We ran HSE06 at r²SCAN's lattice on Sr on Hf's site next to interstitial H in monoclinic HfO2 (P21/c) (charge -1, C1 symmetry, local vibrational mode: the 2nd highest of 2, a bend or wag of H across its bond to O) and found that its harmonic vibrational wavenumber is 904 1/cm. When the band of the O-H stretch of hydrogen-bonded OH bonded to two Al and Hf (2 modes per cell) at the reacting site after the step O-H* + Hf(MeCp)2Me(OMe) → O-Hf(MeCp)2(OMe)* + CH4 on hydroxylated α-Al2O3(0001) with a bridging OH density of 15.3 nm⁻² (1.4 nm² cell) is calculated with rev-vdW-DF2 (remark: such values missed their lab check in r2SCAN+rVV10; the product may have lower forms), the intensity-weighted harmonic frequency ΣI_iω_i/ΣI_i is 3277 1/cm. We ran PBEsol at r²SCAN's lattice on the H–O complex (H(i)–O(i)) in HfZrO4 (HZO) (No. 7) (polar orthorhombic phase, Hf and Zr in alternate (001) planes, charge +1, at a 3-fold site of O, C1 symmetry, local vibrational mode: the highest of 4, mainly a stretch of O-H) and found that its harmonic vibrational wavenumber is 3432 1/cm. When Ti on Si's site next to interstitial C in 4H-SiC (P63mc) (4H polytype, charge 0, Cs symmetry, local vibrational mode: the 3rd highest of 3, mostly of atoms other than the defect's C, in a phonon gap) is calculated with RPBE at r²SCAN's lattice (remark: its lab check passed, but had no case like this), the harmonic vibrational wavenumber is 660 1/cm. We ran ωB97X-D3(BJ) on gaseous AsH2I (name: iodoarsine) and found that its harmonic frequency ω_1 (of 6 modes, lowest first) is 266 1/cm, its harmonic frequency ω_2 (of 6 modes, lowest first) is 708 1/cm, its harmonic frequency ω_3 (of 6 modes, lowest first) is 716 1/cm, its harmonic frequency ω_4 (of 6 modes, lowest first) is 1019 1/cm, its harmonic frequency ω_5 (of 6 modes, lowest first) is 2258 1/cm and its harmonic frequency ω_6 (of 6 modes, lowest first) is 2266 1/cm. When B at an interstitial site (B(i)) in zinc blende SiGe (an ordered alloy, charge +1, C3v symmetry, local vibrational mode: the 2nd highest of 3 found about its light atoms, mostly of atoms other than the defect's B, in a phonon gap) is calculated with r2SCAN (remark: its lab check passed, but had no case like this; the structure may be metastable in r2SCAN; further local modes may be missing), the harmonic vibrational wavenumber is 278 1/cm, the harmonic wavenumber for a supercell of 64 lattice sites with single-k-point sampling is 280 1/cm, the harmonic vibrational frequency with the defect's ¹¹B replaced by ¹⁰B is 279 1/cm and the harmonic wavenumber for ²⁸Si → ³⁰Si substitution at a site 2.02 Å from the B atom of the defect is 273 1/cm. We ran r²SCAN+rVV10 on the band of the symmetric C-H stretch of CH2 bonded to C and Si (one mode per cell) at the reacting site after the step N-H* + Si(nPr)Cl3 → N-Si(nPr)Cl2* + HCl on β-phase Si3N4 (0001) surface with areal densities of 6.0 NH2/nm² and 6.0 NH/nm² (1.5 nm² cell) (remark: such values missed their lab check in r2SCAN+rVV10; the product may have lower forms) and found that its ω_harm is 2989 1/cm, its anharmonic frequency (Morse estimate) is 2859 1/cm and its harmonic wavenumber after deuteration (H → D) is 2175 1/cm. When the Sn–H complex (Sn(Zn)–H(i)) in wurtzite zinc oxide (charge +1, Cs symmetry, local vibrational mode: the 3rd highest of 4, a bend or wag of H across its bond to O) is calculated with RPBE at r²SCAN's lattice, the harmonic vibrational wavenumber is 818 1/cm. We ran PBEsol on the band of the skeletal bend at C bonded to Mo and O (mixed with the skeletal bend at Mo bonded to five C and O; antisymmetric Mo-C stretch of C bonded to Mo and O; the 4th highest in wavenumber of 4 such; 5 modes per cell) at the reacting site after the step Mo(CO)6 → Mo(CO)5* + CO on α-cristobalite SiO2(101) slab bearing 4.9 single silanols (≡Si-OH) per square nanometer of surface (1.6 nm² cell) (remark: such values missed their lab check in r2SCAN+rVV10; the product may have lower forms; less sure, as it couples to atoms that were held) and found that its intensity-weighted harmonic frequency ΣI_iω_i/ΣI_i is 379 1/cm. When the N–vacancy complex (NO–VO) in sinoite (disilicon dinitride oxide) (charge -1, Cs symmetry, local vibrational mode: the highest of 2, an asymmetric Si-N-Si stretch) is calculated with PBEsol at r²SCAN's lattice (remark: its lab check passed, but had no case like this; the structure may be metastable in r2SCAN), the harmonic vibrational wavenumber is 1258 1/cm. We ran r2SCAN on the H–H complex (H(i)–H(i)) in diamond-cubic germanium (at the measured lattice, charge 0, Cs symmetry, local vibrational mode: the 3rd highest of 4, mainly a rattling of the whole H2 molecule) (remark: the cell may be too small) and found that its harmonic vibrational wavenumber is 695 1/cm, its harmonic wavenumber for a supercell of 64 lattice sites with single-k-point sampling is 711 1/cm and its harmonic frequency with both H atoms of the defect replaced by D is 495 1/cm. When the band of the Ge-B stretch of BH2 bonded to Ge and Si (mixed with the Si-B stretch of BH2 bonded to Ge and Si; motion of the slab's own bonds; one mode per cell) at the reacting site after the step B2H6(g) → BH3* + BH3(g) (at the two atoms of one dimer (bare Si and bare Ge)) on otherwise H-covered Si(001)-2×1 (2.4 nm² cell) is calculated with r²SCAN+rVV10 (remark: the product may have lower forms), the ω_harm is 507 1/cm and the harmonic wavenumber after deuteration (H → D) is 476 1/cm. When the band of the antisymmetric C-H stretch of CH3 bonded to Si (6 modes per cell) at the reacting site after the step C-H* + SiMe3(NMe2) → C-SiMe3* + HNMe2 on diamond(111) with 1 ML of H (one on each surface C atom) (0.9 nm² cell) is calculated with r²SCAN+rVV10 (remark: the product may have lower forms), the intensity-weighted harmonic frequency ΣI_iω_i/ΣI_i is 3084 1/cm, the anharmonic frequency (Morse estimate) is 2955 1/cm and the harmonic wavenumber after deuteration (H → D) is 2278 1/cm. We ran ωB97X-D3(BJ) on gaseous MnO2⁻ (quintet, anion of: manganese dioxide) and found that its harmonic frequency ω_1 (of 3 modes, lowest first) is 226 1/cm, its harmonic frequency ω_2 (of 3 modes, lowest first) is 846 1/cm and its harmonic frequency ω_3 (of 3 modes, lowest first) is 913 1/cm. When gaseous GaOF (name: fluorooxogallium) is calculated with ωB97X-D3(BJ), the harmonic frequency ω_1 (of 4 modes, lowest first) is 192 1/cm, the harmonic frequency ω_2 (of 4 modes, lowest first) is 192 1/cm, the harmonic frequency ω_3 (of 4 modes, lowest first) is 709 1/cm and the harmonic frequency ω_4 (of 4 modes, lowest first) is 980 1/cm. We ran ωB97X-D3(BJ) on gaseous SiOF⁺ (singlet, cation of: fluorooxosilicon) and found that its harmonic frequency ω_1 (of 4 modes, lowest first) is 236 1/cm, its harmonic frequency ω_2 (of 4 modes, lowest first) is 237 1/cm, its harmonic frequency ω_3 (of 4 modes, lowest first) is 926 1/cm and its harmonic frequency ω_4 (of 4 modes, lowest first) is 1445 1/cm.